DFT results

crystal, symmetry, functional, DD-r²SCANH Eg(min. direct) − Eg(fundamental) [eV]
NaIOF2, Cmcm, DD-r2SCANH with spin-orbit coupling, 0.14
brannerite-type magnesium metavanadate, -, DD-r2SCANH, 0.01
Al7LiSi2N10, Pca21, DD-r2SCANH, 0.54
KSbSe2, C2/c, DD-r2SCANH with spin-orbit coupling, 0.06
lead hafnate, Ima2, DD-r2SCANH with spin-orbit coupling, 0.00
delta-yttrium sesquisulfide, -, DD-r2SCANH with spin-orbit coupling, 0.00
RhCoCu2O4, R-3m, DD-r2SCANH with spin-orbit coupling, 0.49
PSCl, Ama2, DD-r2SCANH, 0.43